{"formula": "Ag3Zn", "sg": "Pm-3m", "xc": "DFT (LDA)", "density of states within about 0.2 eV of the Fermi level [states/eV per atom]": 0.262, "mean Fermi velocity [10⁵ m/s]": 11.65}
{"formula": "ScRhSnAl4", "sg": "P4/mmm", "case": "ε_biax = +1% in the (100) plane", "xc": "DFT-PBEsol", "density of states within about 0.2 eV of the Fermi level [states/eV per atom]": 0.353, "energy relative to the unstrained cell [meV/atom]": 2.464, "mean in-plane stress, positive in tension [GPa]": 2.146}